Calculated properties

a 6-atom Nb cluster on bare α-Al2O3(0001) (lowest form found, unreacted with the surface) was studied in HSE06+D3(BJ)//r2SCAN+rVV10 (remark: the same calculation in r2SCAN+rVV10 missed its lab check), where its binding energy per atom against isolated adatoms (positive if bound) equals 1.65 eV, its binding energy per atom against free atoms (positive if bound) equals 4.85 eV and its energy to split into adsorbed clusters of 4 and 2 atoms equals 2.61 eV. Within RPBE//rev-vdW-DF2, Ir(100): cyclo[CCH₂CH₂CHCHCH₂CH₂CH]* → cyclo[CCCH₂CH₂CHCHCH₂CH₂]* + H* (remark: not checked against measurements) is found to have a reaction energy (each species adsorbed separately) of -0.66 eV. The band of the C-H stretch of CH2 bonded to two C (the higher in wavenumber of 2 such; one mode per cell) at the reacting site after the step Ru(chd)(CO)3 → Ru(chd)(CO)2* + CO (chd = 1,3-cyclohexadiene) on β-Si3N4(0001) with 6.0 NH2 and 6.0 NH per nm² (1.5 nm² cell) was studied in r2SCAN+rVV10 (remark: such values missed their lab check in r2SCAN+rVV10; the product may have lower forms), where its harmonic wavenumber equals 3057 cm-1, its anharmonic wavenumber (Morse estimate) equals 2919 cm-1 and its harmonic wavenumber with D in place of H equals 2254 cm-1. A Te substitutional on O (TeO) in α-quartz SiO₂ (space group P3₂21, No. 154) (charge +1, spin 1/2, about C1 symmetry, nucleus: O with 2 Si at 1.59 to 1.63 Å, 3.19 Å from the atom with the most spin) was studied in r2SCAN on HSE06 geometries, where its quadrupole coupling eQVzz/h of ¹⁷O equals -4.99 MHz and its net spin on the atom (in its Voronoi cell) equals 0.019 electrons. cubic SrTiO₃ (Pm-3m) with La at 12.5% of the Sr positions and a dopant density of 2.1 × 10²¹ /cm³ (periodic array of neutral dopants, at the undoped r2SCAN lattice) was studied in DFT-r2SCAN (remark: the same calculation in HSE06 missed its lab check; forms that distort the whole host were lower), where its change from spin-orbit coupling in the optical effective mass (undoped host with as many electrons in rigid bands) equals 0.0 %. Within transition-state theory on HSE06-D3(BJ)//r2SCAN+rVV10 with a ωB97M-V cluster correction, the etch step (*Si)3Si(OH) + HCl(g) → (*Si)3SiCl + H2O(g) (HCl replacing OH) on OH-functionalized silicon (111) with a single Si-OH bond at each outermost atom (1.15 nm² cell) (remark: r2SCAN+rVV10 missed its lab check on barriers; a higher saddle may lie on the way; the saddle covers only a later part of the step) is found to have a log10 of the rate constant of crossing the barrier in s⁻¹ (from the adsorbed state, 25 °C) of 2.2, a log10 of the rate constant of crossing the barrier in s⁻¹ (from the adsorbed state, 250 °C) of 6.8 and a log10 of the rate constant of crossing the barrier in s⁻¹ (from the adsorbed state, 600 °C) of 9.2. An ordered monolayer of the sulfonic acid C18H38O3S (R-SO3H → RSO3* + H*, R = octadecyl, H* on a surface anion) on uncovered (110) surface of GeO₂ with the rutile structure (2.8 molecules per nm², 1 per cell) was studied in r2SCAN+rVV10 on rev-vdW-DF2 geometries (remark: this kind of calculation missed its lab check; sensitive to the slab's thickness; such changes were mostly too negative), where its change in work function on coating (the step in the vacuum level, with no band bending) equals -1.96 eV. SiGe:Mn (F-43m, [Mn] = 1.5×10²¹ cm⁻³, 6.25% of the Si sublattice) (ordered alloy, periodic array of neutral dopants, at the undoped r2SCAN lattice, no spin-orbit coupling) was studied in HSE06 on r2SCAN geometries (remark: not checked against measurements; its carriers are neither clearly free nor bound), where its shift of the conduction band edge on doping (aligned at the host's cores) equals 0.108 eV, its spectral weight kept by the conduction band edge equals 89 % and its share of the conduction band edge on Mn equals 7.8 %. Within harmonic transition-state theory on r2SCAN+rVV10//rev-vdW-DF2, the reaction HfH(NH)F* → HfH(NH)* + F* on Hf/N-terminated HfN(100) (remark: the same calculation in rev-vdW-DF2 missed its lab check on barriers) is found to have a log10 of the forward rate constant in s⁻¹ (200 °C) of -0.5, a log10 of the forward rate constant in s⁻¹ (300 °C) of 1.7, a log10 of the forward rate constant in s⁻¹ (400 °C) of 3.3 and a log10 of the backward rate constant in s⁻¹ (300 °C, per site at unit coverages) of 4.6. Within harmonic transition-state theory on optB88-vdW//rev-vdW-DF2, SiH₂N(CH₃)₂(ads) → N(CH₃)₂(ads) + SiH₂(ads) on mixed-terminated (Si/Ti) Ti₅Si₃(0001) (remark: the same calculation in rev-vdW-DF2 missed its lab check on barriers; the program warned about an electronic state) is found to have a log10 of the forward rate constant in s⁻¹ (200 °C) of 1.4, a log10 of the forward rate constant in s⁻¹ (300 °C) of 3.5, a log10 of the forward rate constant in s⁻¹ (400 °C) of 5.0 and a log10 of the backward rate constant in s⁻¹ (300 °C, per site at unit coverages) of 4.5. A surface O atom (bonded to 3 Zr, and to Hf of the adsorbate; 0.6 Å below the adsorbate-free surface's top heavy atom) beside intact adsorbed HfBr4 on hydroxylated (-111) face of monoclinic-phase ZrO₂ bearing 4.5 bridging OH groups per square nanometer (coverage 0.75 per nm²) was studied in HSE06 ΔSCF on r2SCAN+rVV10 geometries (remark: its lab check passed, but had no case like this; a bond of the surface opens), where its core-level O 1s binding energy (from the vacuum level of the adsorbate-free surface, calibrated to one measured line) equals 534.99 eV and its core-level O 1s binding-energy shift (relative to the substrate's own line) equals 0.36 eV. Within DFT-HSE06, a Sc–Mg defect pair (ScAl–MgAl) in w-AlN (charge 0, spin 1/2, about Cs symmetry) is found to have a net spin on all the Al atoms of -0.01 electrons, a net spin on all the Mg atoms of 0.02 electrons, a net spin on all the N atoms of 0.99 electrons and a net spin on all the Sc atoms of 0.01 electrons. Within DD-PBE0, O at an interstitial site in amorphous In-Zn oxide (In:Zn = 1:1 at. ratio) (at a site where it rests at charge 0 as a peroxide ion, with O bonded to Zn at 1.99 Å, In at 2.13 Å, Zn at 2.46 Å, and O bonded to Zn at 1.94 Å, In at 2.42 Å, Fermi level at the conduction band minimum, against ½O2) (remark: a learned potential made the glass; not checked against measurements, and a related check on crystals missed; a single hole may be bound too weakly; one site in one model; a lower form of another sort isn't counted) is found to have a formation energy (charge -1) of 0.19 eV. Within DFT-r2SCAN, an O atom (bonded to 4 In; 3.48 Å from the defect) at interstitial H (charge +1; as a hydroxyl; nearest metals In at 2.6 Å, In at 2.6 Å, In at 2.6 Å, In at 2.7 Å and In at 2.8 Å) in amorphous In2O3 (remark: not checked against measurements; a learned potential made the glass; without the cell's charged background, about 0.2 eV higher per unit of positive charge; with the core hole its sign may differ) is found to have an initial-state O 1s binding-energy shift (relative to its element's mean in the defect-free film) of -0.53 eV and an initial-state O 1s binding-energy shift (relative to the same atom without the defect) of 0.10 eV. Within rev-vdW-DF2, CH₂C(OH)CHCO* → CH₂C(O)CHCO* + H* on Pt(111) (remark: this method missed its lab check) is found to have an activation barrier from the adsorbed reactant of 0.61 eV and an energy of the transition state relative to the gas-phase reactant of -2.31 eV. N on Ge's site with added H near the interface of pseudomorphic Si0.5Ge0.5 on Si(001) (3.1 Å into the Si0.5Ge0.5 from interface 1) was studied in DFT-HSE06 (remark: one site in one model; the passivant doesn't stay bonded at the defect; not checked against measurements), where its binding energy (positive if bound) relative to a free H atom (charge 0 before and after) equals 2.61 eV, its binding energy (positive if bound) relative to a free H atom (Fermi level at the VBM of Si0.5Ge0.5) equals 2.60 eV and its binding energy (positive if bound) relative to a free H atom (Fermi level at mid-gap of Si0.5Ge0.5) equals 2.57 eV. Within DFT-r2SCAN, an O atom (bonded to 1 In and 2 Zn; 2.82 Å from the defect) at an O vacancy with one H 2.3 Å away (charge -1; as H on metal; the missing O was bonded to 2 In and 1 Zn; the metals nearest to the vacant site are In at 1.6 Å, In at 1.8 Å, Zn at 2.3 Å, Zn at 2.8 Å and Zn at 3.3 Å) in amorphous 2:1:2 indium-gallium-zinc oxide (remark: not checked against measurements; a learned potential made the glass; metals trap two of the electrons, and in HSE06 such forms are almost never as stable as charge +1; without the cell's charged background, about 0.2 eV higher per unit of positive charge; with the core hole its sign may differ) is found to have an initial-state O 1s binding-energy shift (relative to its element's mean in the defect-free film) of 0.30 eV and an initial-state O 1s binding-energy shift (relative to the same atom without the defect) of 0.06 eV. an O vacancy occupied by two H atoms in amorphous InGaZnO₄ with a cooling rate of 3 K ps⁻¹ (mean over sites) was studied in DD-PBE0 + transition-state theory with r2SCAN prefactors (remark: a learned potential made the glass; not checked against measurements; only 4 of 8 sites gave a value; in r2SCAN it would probably ionise first at some sites), where its log10 of the lowest-barrier hop's rate per second (charge 0, from two H on metals to one H on metal and a hydroxyl, at 100 °C) equals -3.7, its log10 of the lowest-barrier hop's rate per second (charge 0, from two H on metals to one H on metal and a hydroxyl, at 250 °C) equals 1.0 and its log10 of the lowest-barrier hop's rate per second (charge 0, from two H on metals to one H on metal and a hydroxyl, at 400 °C) equals 3.8. Within rev-vdW-DF2, the formation of Rh(CH₃C(O)CHC(CH₂)O)(acac)2* + OH* from Rh(acac)3* + O* over Rh(100) (acac: acetylacetonate) is found to have a C-H distance in the transition state (breaking bond) of 1.35 Å, a H-O distance in the transition state (forming bond) of 1.36 Å, a magnitude of the transition state's imaginary frequency (rigid slab) of 1437 cm-1, a net Bader charge on the adsorbate in the transition state of -1.08 e and a zero-point correction to the forward barrier of -0.10 eV. Within RPBE at r2SCAN's lattice, a Na substitutional on Ga (NaGa) in wurtzite GaN (charge -1, Cs but nearly C3v symmetry, local vibrational mode: the 3rd highest of 8, mostly of atoms other than the defect's Na) (remark: may lie within the host's longitudinal optical band) is found to have a harmonic wavenumber of 731 cm-1. Within harmonic transition-state theory on RPBE//rev-vdW-DF2, F transfer from adsorbed SiH₃F to the Ni/Si-terminated NiSi(010) surface (unit cell with b < a < c) to give SiH₃* and F* (remark: a pose with a barely broken bond is lower) is found to have a log10 of the backward rate constant in s⁻¹ (300 °C, per site at unit coverages) of 2.3. Within r2SCAN with a full core hole, an O atom (neighbours Ga at 1.80 Å (which has 3 O), Zn at 2.06 Å (4 O), Zn at 2.11 Å (4 O), Zn at 2.16 Å (4 O); 2.41 Å from the defect) at an O vacancy (charge +2; the missing O was bonded to 2 Ga and 1 Zn; nearest metals Ga at 1.9 Å, Zn at 2.2 Å, Zn at 3.3 Å, Zn at 3.5 Å and Zn at 3.5 Å) in amorphous gallium zinc oxide with an atomic Ga:Zn ratio of 1:5 (remark: such values missed their lab check; a learned potential made the glass; includes a lasting rearrangement of the glass) is found to have a shift of the onset of the O K-edge absorption (relative to the same atom without the defect) of -1.12 eV and a shift of the centroid of the O K-edge absorption (relative to the same atom without the defect) of -0.04 eV. An As substitutional on O (AsO) in Zn₂SnO₄ (space group P4₁22, No. 91) (on the 8d site with 3 Zn + 1 Sn neighbours at a mean 2.04 Å, with the pure elements as reservoirs) was studied in DFT-HSE06 (remark: a lower state may be missing; an unsure finite-size correction; not checked against measurements), where its formation energy with Fermi level at valence band top (charge +7) equals -3.92 eV. Within HISS, vacant O site near the junction of HfO₂ with the (001) surface of Si (2.7 Å into the amorphous HfO2 from interface 1, the upper (001) face of Si against HfO2, total charge 0, reaction: the O vacancy + H2 → 2 H on its cations) (remark: one path at one site in one model; the start was held apart, and is no minimum; the H2 is bound to the site; a doubtful saddle; no saddle lies above both ends; not checked against measurements) is found to have a forward barrier of 0.00 eV. An O atom (bonded to 3 In; 3.54 Å from the defect) at interstitial H (charge -1; as a hydroxyl; nearest metals Zn at 2.6 Å, In at 2.6 Å, Ga at 2.6 Å, Zn at 2.6 Å and Ga at 2.7 Å) in amorphous In-Ga-Zn oxide (In:Ga:Zn = 5:1:3) was studied in HSE06 on r2SCAN geometries (remark: such values missed their lab check; a learned potential made the glass; it may ionize in a larger cell; metals trap two of the electrons, and in HSE06 such forms are almost never as stable as charge +1; includes a lasting rearrangement of the glass), where its quadrupole coupling C_Q of ¹⁷O equals 4.92 MHz. Within DFT-r2SCAN, Ni3Sn4 (space group C2/m) (Ni3Sn4-type structure, axes b < c < a, β = 105°, in tension along [001], other stresses relaxed) is found to have a shortest Ni-Sn distance (among the unstrained crystal's neighbours, at the highest stress) of 2.55 Å, a longest Ni-Sn distance (among the unstrained crystal's neighbours, at the highest stress) of 3.07 Å, a shortest Sn-Sn distance (among the unstrained crystal's neighbours, at the highest stress) of 3.1 Å, a longest Sn-Sn distance (among the unstrained crystal's neighbours, at the highest stress) of 3.10 Å, a shortest Ni-Ni distance (among the unstrained crystal's neighbours, at the highest stress) of 2.7 Å and a longest Ni-Ni distance (among the unstrained crystal's neighbours, at the highest stress) of 2.80 Å. Ta on Hf's site next to Y on Hf's site in monoclinic HfO2 (space group P21/c) (charge +1, spin 1/2, about C1 symmetry, nucleus: Ta with 7 O at 1.90 to 2.20 Å, part of the defect, 3.71 Å from the atom with the most spin) was studied in DFT-HSE06 (remark: transition-metal guests' couplings missed their lab check; the PAW potential made test molecules' isotropic parts too large; the isotropic part lacks core polarization; in a test radical the isotropic part was over 25% off the all-electron value), where its isotropic ¹⁸¹Ta hyperfine coupling a equals -2.22 MHz. Within TASK, interstitial H near the interface of Al2O3 on Ge(001) (7.0 Å into the Ge from interface 2, the lower (001) face of Ge against Al2O3, bonded to 2 Ge at charge +1, bonded to 1 Ge at charge -1) (remark: one site in one model; a metastable level in HSE06; the same calculation in HSE06 missed its lab check) is found to have a transition level above valence band of Ge (+1/0) of 0.50 eV and a transition level above valence band of Ge (0/-1) of 0.11 eV. antipolar orthorhombic Pbca ZrO₂ with a magnesium cation fraction of 6.25% and a compensating oxygen-vacancy concentration of 3.12% of O sites (clamped to the polar phase's (001) plane at +2% biaxial strain, in its own lowest orientation, one quasi-random Zr30Mg2O62 cell) was studied in r2SCAN+rVV10, where its mean Bader charge of Mg equals 1.77 e, its mean Bader charge of Zr equals 2.68 e and its mean Bader charge of O equals -1.35 e. the aqueous Si(GeH₃)(OH)₂-GeH₃ + F⁻ reaction (Si–Ge cleavage, SiGe cluster model) (6 further explicit waters, etchant at 1 mol/L, associative path) was studied in PBE0-D3(BJ)/SMD//B3LYP-D4 (remark: this method missed its lab check), where its Gibbs energy of the product complex relative to the separated reactants (25 °C) equals -59.2 kJ/mol. A Zn atom (bonded to 4 O; 2.82 Å from the defect) at an O vacancy holding two H (charge 0; as two H on metals; the missing O was bonded to 1 Ga and 2 Zn; nearest metals Ga at 1.8 Å, Zn at 2.0 Å, Zn at 2.1 Å, Zn at 2.8 Å and Zn at 3.7 Å) in amorphous Ga-Zn oxide (Ga:Zn = 1:1) was studied in LAK on r2SCAN geometries (remark: such values missed their lab check; a learned potential made the glass), where its quadrupole coupling C_Q of ⁶⁷Zn equals 27.3 MHz. Within DD-PBE0 + transition-state theory with r2SCAN prefactors, a-In-Ga-Zn-O (In:Ga:Zn = 1:1:2) containing an O_i defect (mean over sites) (remark: a learned potential made the glass; not checked against measurements; it may sooner change its charge at some sites; a lower hop is often missed) is found to have a log10 of the lowest-barrier hop's rate per second (charge -2, the spare oxide ion moves on, at 100 °C) of 1.1, a log10 of the lowest-barrier hop's rate per second (charge -2, the spare oxide ion moves on, at 250 °C) of 4.6 and a log10 of the lowest-barrier hop's rate per second (charge -2, the spare oxide ion moves on, at 400 °C) of 6.5.